Calculated properties

With PBEsol on r2SCAN geometries, we obtain for the intrinsic-type stacking fault on the (111) plane of InAs (indium arsenide) (F-43m) (2% in-plane biaxial tension (strain)) (remark: not checked against measurements) a planar fault energy of 38.8 mJ/m². Calculations on the deformation-type intrinsic stacking fault (I2) on (0001) in GaN (gallium nitride) (P6_3mc) (2% in-plane biaxial tension (strain)) with HSE06 on r2SCAN geometries (remark: not checked against measurements) yield a planar fault energy of 85.3 mJ/m². With r²SCAN, we obtain for the coherent twin interface on the (111) plane in SiC (silicon carbide) (F-43m) (rotation-type twin, normal tensile strain ε⊥ = 3%, enthalpy at the fixed stress of that strain) (remark: not checked against measurements) a planar fault energy of -14.1 mJ/m². Calculations on the coherent twin interface on the (111) plane in Si (silicon) (Fd-3m) (10×10²⁰ e⁻/cm³ in the conduction band) with r²SCAN (remark: not checked against measurements) yield a planar fault energy of 31.6 mJ/m².